Formula; Space group; Functional; Bulk modulus [GPa]
tetragonal In5RuY; #123; PET-OMat-S (machine-learned potential); 72
CaTl2I4; C2/m; PET-MAD-S 1.6 (machine-learned potential); 11
cubic Pd4RuTa; #216; DFT (PBEsol); 230
orthorhombic GdGaO3; #63; SevenNet-0 (machine-learned potential); 170